SevenNet-l3i5+D3(BJ) (machine-learned potential) gives rhombohedral Ga$_{2}$CS (space group R3m) a C44 of 28.60 GPa.
DFT-PBE gives MoPb2 (space group P6222) (remark: doubtful) a C44 of 40.54 GPa, a Voigt-Reuss-Hill Poisson ratio ν$_{VRH}$ of 0.309, a speed of sound (longitudinal, polycrystalline) of 3.368 km s⁻¹, a S-wave velocity of the polycrystalline material of 1.772 km s⁻¹ and a Debye temperature Θ$_{D}$ from the average sound velocity of 208.7 K.
PET-OMat-S (machine-learned potential) predicts that HfSc2Fe (space group P4/mmm) has a C44 of 29.36 GPa, a Voigt-Reuss-Hill Poisson ratio ν$_{VRH}$ of 0.329, a speed of sound (longitudinal, polycrystalline) of 4.199 km s⁻¹, a S-wave velocity of the polycrystalline material of 2.119 km s⁻¹ and a Debye temperature Θ$_{D}$ from the average sound velocity of 264.3 K.
MACE-MPA-0 (machine-learned potential) predicts that Ni6InAs (space group P4/mmm) has a C44 of 88.64 GPa.
MACE-MPA-0 (machine-learned potential) predicts that CuTaO3 (space group R-3c) has a C44 of 81.03 GPa, a highest zone-center phonon frequency of the computed cell of 809.2 cm⁻¹, a Voigt-Reuss-Hill Poisson ratio ν$_{VRH}$ of 0.343, a speed of sound (longitudinal, polycrystalline) of 5.942 km s⁻¹, a S-wave velocity of the polycrystalline material of 2.902 km s⁻¹ and a Debye temperature Θ$_{D}$ from the average sound velocity of 431.5 K.
PET-OMat-S (machine-learned potential) predicts that TaTiWC3 (space group I4mm) has a C44 of 143.5 GPa, a Voigt-Reuss-Hill Poisson ratio ν$_{VRH}$ of 0.266, a speed of sound (longitudinal, polycrystalline) of 6.885 km s⁻¹, a S-wave velocity of the polycrystalline material of 3.889 km s⁻¹ and a Debye temperature Θ$_{D}$ from the average sound velocity of 585.0 K.
SevenNet-l3i5 (machine-learned potential) predicts that tetragonal Sr$_{3}$CoFe$_{2}$O$_{6}$ (space group P4/mmm) has a C44 of 33.28 GPa.
DFT-PBE predicts that NiO (space group R-3m) has a C44 of 93.05 GPa, a highest spin magnetic moment among all atomic sites of 1.350 μ_B, a Voigt-Reuss-Hill Poisson ratio ν$_{VRH}$ of 0.328, a speed of sound (longitudinal, polycrystalline) of 6.632 km s⁻¹, a S-wave velocity of the polycrystalline material of 3.356 km s⁻¹ and a Debye temperature Θ$_{D}$ from the average sound velocity of 534.5 K. As measured, it has an ordered moment of 1.8 μB (NaCl type, rhombohedrally distorted, for Ni), a Poisson's ratio of 0.278 (trigonal, single crystal, 296 K, Hill average from single-crystal constants, ultrasonic pulse), a longitudinal speed of sound of 6.58 km/s (trigonal, single crystal, 296 K, Hill average from single-crystal constants, ultrasonic pulse), a transverse speed of sound of 3.651 km/s (trigonal, single crystal, 296 K, Hill average from single-crystal constants, ultrasonic pulse) and a Debye temperature of 579.2 K (trigonal, single crystal, 296 K, from elastic constants, ultrasonic pulse).
DFT-PBE predicts that L12 Pt3Sn (space group Pm-3m) has a C44 of 67.67 GPa, a Voigt-Reuss-Hill Poisson ratio ν$_{VRH}$ of 0.363, a speed of sound (longitudinal, polycrystalline) of 3.997 km s⁻¹, a S-wave velocity of the polycrystalline material of 1.851 km s⁻¹ and a Debye temperature Θ$_{D}$ from the average sound velocity of 242.7 K.
PET-OMat-S (machine-learned potential) predicts that trigonal In$_{2}$GaAl$_{3}$As$_{6}$ (space group P3m1) has a C44 of 27.90 GPa, a Voigt-Reuss-Hill Poisson ratio ν$_{VRH}$ of 0.265, a hardness (Vickers, empirical estimate) of 4.916 GPa, a speed of sound (longitudinal, polycrystalline) of 4.755 km s⁻¹, a S-wave velocity of the polycrystalline material of 2.690 km s⁻¹ and a Debye temperature Θ$_{D}$ from the average sound velocity of 302.5 K.
optB88-vdW gives Pd (space group Fm-3m) a C44 of 66.15 GPa, a Voigt-Reuss-Hill Poisson ratio ν$_{VRH}$ of 0.391, a speed of sound (longitudinal, polycrystalline) of 4.404 km s⁻¹, a S-wave velocity of the polycrystalline material of 1.863 km s⁻¹ and a Debye temperature Θ$_{D}$ from the average sound velocity of 252.7 K. As measured, it has a C44 of 71.37 GPa (single crystal, 293 K, ultrasonic), a Poisson's ratio of 0.39 (fcc), a longitudinal speed of sound of 4.54 km/s (fcc, 293 K), a transverse speed of sound of 1900 m/s (fcc) and a Debye temperature of 274 K (low-temperature value).
DFT (LDA) predicts that Ru (space group Fm-3m) has a C44 of 284.5 GPa, a Voigt-Reuss-Hill Poisson ratio ν$_{VRH}$ of 0.248, a speed of sound (longitudinal, polycrystalline) of 7.102 km s⁻¹, a S-wave velocity of the polycrystalline material of 4.110 km s⁻¹ and a Debye temperature Θ$_{D}$ from the average sound velocity of 576.5 K. Experimentally, Ru (P63/mmc) has a longitudinal speed of sound of 6530 m/s and a transverse speed of sound of 3.668 km/s (polycrystal, 293 K). Experimentally, Ru (hcp, P63/mmc) has a Poisson's ratio of 0.25. Experimentally, Ru (hexagonal, P63/mmc) has a Debye temperature of 600 K.